{"compound": "Ca4MgTe5", "space_group": "Immm, no. 71", "system": "(001) biaxial strain, ε = +2%", "method": "r2SCAN", "remark": "without LO-TO splitting", "ω_max(Γ) [cm-1]": 212}
{"compound": "Rh2Ni3", "space_group": "I4/mmm", "method": "PET-OMat-S (machine-learned potential)", "remark": "without LO-TO splitting", "ω_max(Γ) [cm-1]": 254}
{"compound": "Ag2GaBSSe3", "space_group": "P1, no. 1", "system": "(001) biaxial strain, ε = +2%", "method": "PBEsol", "remark": "without LO-TO splitting", "ω_max(Γ) [cm-1]": 599}
{"compound": "HfSeH2", "space_group": "R3m, no. 160", "method": "PET-OMAD-S (machine-learned potential)", "remark": "without LO-TO splitting", "ω_max(Γ) [cm-1]": 1394}
{"compound": "TiAgF6", "space_group": "P-1", "method": "vdW-DF", "remark": "without LO-TO splitting", "ω_max(Γ) [cm-1]": 581}
{"compound": "β-WB", "system": "uniaxial [010] strain of -1.2%", "method": "PBEsol", "remark": "without LO-TO splitting", "ω_max(Γ) [cm-1]": 662}
{"compound": "In4SbPBi2", "space_group": "I-4, no. 82", "system": "(001) biaxial strain, ε = +3%", "method": "PBEsol", "remark": "without LO-TO splitting", "ω_max(Γ) [cm-1]": 273}
{"compound": "KB3S5", "space_group": "P1, no. 1", "method": "r2SCAN", "remark": "without LO-TO splitting", "ω_max(Γ) [cm-1]": 967}